Calculated properties

GeW4Se10 (P-3m1) | r2SCAN+rVV10 | density of states within about 0.4 eV of the Fermi level: 0.411 states/eV per atom